PBEsol run on TaNbWMo (I4/mmm) (remark: without LO-TO splitting) finished: maximum zone-center phonon frequency (no LO-TO splitting) = 250 cm⁻¹
HISS run on OsPt5 (Cmmm) (remark: without LO-TO splitting) finished: maximum zone-center phonon frequency (no LO-TO splitting) = 201 cm⁻¹
SevenNet-l3i5 (machine-learned potential) run on trigonal YTlGeBr6 (P312, trigonal) (remark: without LO-TO splitting) finished: maximum zone-center phonon frequency (no LO-TO splitting) = 177 cm⁻¹
MACE-MPA-0 (machine-learned potential) run on hexagonal K2AuCuTe2 (P-6m2, hexagonal) (remark: without LO-TO splitting) finished: maximum zone-center phonon frequency (no LO-TO splitting) = 157 cm⁻¹
MACE-MPA-0 (machine-learned potential) run on tetragonal TiAu4 (I4/m, tetragonal), uniaxially strained by +1.5% along [100], zero transverse strain (remark: without LO-TO splitting) finished: maximum zone-center phonon frequency (no LO-TO splitting) = 172 cm⁻¹
r2SCAN run on monoclinic Ba2Nb2O7 (C2/m, monoclinic) (remark: without LO-TO splitting) finished: maximum zone-center phonon frequency (no LO-TO splitting) = 890 cm⁻¹
HSE06 run on orthorhombic In3Al2P3As2 (Imm2, orthorhombic), under biaxial strain of +2% in the (001) plane, other dimensions fixed (remark: without LO-TO splitting) finished: maximum zone-center phonon frequency (no LO-TO splitting) = 402 cm⁻¹
r2SCAN run on hexagonal RbLuO2 (P6_3/mmc, hexagonal) (remark: without LO-TO splitting) finished: maximum zone-center phonon frequency (no LO-TO splitting) = 501 cm⁻¹
r2SCAN run on rhombohedral CdSn4S5 (R-3m, rhombohedral) (remark: doubtful: differences from other cells or methods may come from unequal k-meshes, smearings or other settings; without LO-TO splitting) finished: maximum zone-center phonon frequency (no LO-TO splitting) = 239 cm⁻¹
PBEsol run on tetragonal Au2Ag3 (I4/mmm, tetragonal), 3 GPa (remark: without LO-TO splitting) finished: maximum zone-center phonon frequency (no LO-TO splitting) = 165 cm⁻¹
r2SCAN run on Ga4PAs2Sb (I-4), -3% uniaxial strain along [110] (remark: without LO-TO splitting) finished: maximum zone-center phonon frequency (no LO-TO splitting) = 351 cm⁻¹
PET-MAD-S 1.6 (machine-learned potential) run on monoclinic Ag2ZnSnS4 (Pc, monoclinic), -0.75% biaxial strain parallel to (001) (remark: without LO-TO splitting) finished: maximum zone-center phonon frequency (no LO-TO splitting) = 338 cm⁻¹
vdW-DF3-opt1 run on monoclinic AsTe2 (C2/m, monoclinic), [001], [010] shear strain component = +4.5% (remark: without LO-TO splitting) finished: maximum zone-center phonon frequency (no LO-TO splitting) = 190 cm⁻¹
PET-OMat-S (machine-learned potential) run on orthorhombic CdSiPBi (I2_12_12_1, orthorhombic), +2.4% [010] uniaxial strain (remark: without LO-TO splitting) finished: maximum zone-center phonon frequency (no LO-TO splitting) = 393 cm⁻¹
PBEsol run on Ba2RuAlO6 (Fm-3m) (remark: not the ground state; doubtful: the differences between the cells may be largely numerical noise or rounding; without LO-TO splitting) finished: maximum zone-center phonon frequency (no LO-TO splitting) = 722 cm⁻¹
HSE06 run on V3Ru (Immm), on the lattice of Nb3Ru (remark: without LO-TO splitting) finished: maximum zone-center phonon frequency (no LO-TO splitting) = 252 cm⁻¹